Computed values

thermal ALD of ZrSi2 on Si-terminated ZrSi2(021) (axes c < a < b) from ZrCpCl3, then SiH2Cl2, doses: 10 Pa for 2 s then 100 Pa for 10 s, with 5 s purges
functional: a mean-field microkinetic model on r²SCAN+rVV10//rev-vdW-DF2 (worse than guessing on published processes)
remark: this model missed its lab check; the model has no sink for the precursor's carbon, so any that stays limits growth; some by-products' volatility is assumed; saturation is unsure, as dense layers rebuild the surface; no growth of ZrSi2; that may be false, as this functional puts deposition too far uphill
net Si deposition per ALD cycle at 300 °C: 0.00 atoms/nm²
net Zr deposition per ALD cycle at 300 °C: 0.00 atoms/nm²

thermal ALD of TiSi on Si-terminated TiSi(210) (axes b < c < a) from Ti(N(CH3)2)3Cp, then SiH4, then H2, doses: 10 Pa for 2 s then 100 Pa for 10 s then 100 Pa for 10 s, with 5 s purges
functional: a mean-field microkinetic model on rev-vdW-DF2 (worse than guessing on published processes)
remark: this model missed its lab check; the model has no sink for the precursor's carbon, so any that stays limits growth; no growth of TiSi, with solid SiC favoured; that may be false, as this functional puts deposition too far uphill; not yet steady
net Si deposition per ALD cycle at 300 °C: 0.046 atoms/nm²
net Ti deposition per ALD cycle at 300 °C: 0.023 atoms/nm²

thermal ALD of Ti5Si3 on Si/Ti-terminated Ti5Si3(0001) from Ti(N(CH3)2)4, then SiH2I2, doses: 10 Pa for 2 s then 100 Pa for 10 s, with 5 s purges
functional: a mean-field microkinetic model on optB88-vdW//rev-vdW-DF2 (worse than guessing on published processes)
remark: this model missed its lab check; the model has no sink for the precursor's carbon, so any that stays limits growth; etching, with solid SiC favoured; that may be false, as this functional puts deposition too far uphill; the amount may depend on the film's assumed reach; etching may be this functional's error
net Si deposition per ALD cycle at 400 °C: -5.6 atoms/nm²
net Ti deposition per ALD cycle at 400 °C: -9.4 atoms/nm²

thermal ALD of TiSi2 on Si-terminated C49-TiSi2(021) (axes a < c < b) from Ti(N(CH3)2)2Cl2, then SiCl4, then H2, doses: 10 Pa for 2 s then 100 Pa for 10 s then 100 Pa for 10 s, with 5 s purges
functional: a mean-field microkinetic model on optB88-vdW//rev-vdW-DF2 (worse than guessing on published processes)
remark: this model missed its lab check; growth from the precursor alone may be false; the model has no sink for the precursor's carbon, so any that stays limits growth; no growth of TiSi2, with solid TiN favoured; that may be false, as this functional puts deposition too far uphill; the precursor alone deposits more if its residues can form a compound
net Si deposition per ALD cycle at 300 °C: 0.069 atoms/nm²
net Ti deposition per ALD cycle at 300 °C: 0.073 atoms/nm²

thermal ALD of WSi2 on the Si-terminated (112) face of WSi2 in its tetragonal structure (WBr5 pulse then SiH3CH3 pulse), doses: 10 Pa for 2 s then 100 Pa for 10 s, with 5 s purges
functional: a mean-field microkinetic model on RPBE//rev-vdW-DF2 (worse than guessing on published processes)
remark: this model missed its lab check; growth from the precursor alone may be false; some by-products' volatility is assumed; saturation is unsure, as dense layers rebuild the surface; no growth of WSi2; that may be false, as this functional puts deposition too far uphill
net Si deposition per ALD cycle at 200 °C: -0.048 atoms/nm²
net W deposition per ALD cycle at 200 °C: -0.024 atoms/nm²
net Si deposition per ALD cycle at 300 °C: 0.00 atoms/nm²
net W deposition per ALD cycle at 300 °C: 0.025 atoms/nm²

Ta(N(CH3)2)5/purge/SiCl4/purge/H2/purge thermal ALD process for TaSi2 on TaSi2(10-12) (Si termination), doses: 10 Pa for 2 s then 100 Pa for 10 s then 100 Pa for 10 s, with 5 s purges
functional: a mean-field microkinetic model on rev-vdW-DF2 (worse than guessing on published processes)
remark: this model missed its lab check; the model has no sink for the precursor's carbon, so any that stays limits growth; saturation is unsure, as dense layers rebuild the surface; no growth of TaSi2, with solid C favoured; that may be false, as this functional puts deposition too far uphill
net Si deposition per ALD cycle at 400 °C: 0.0071 atoms/nm²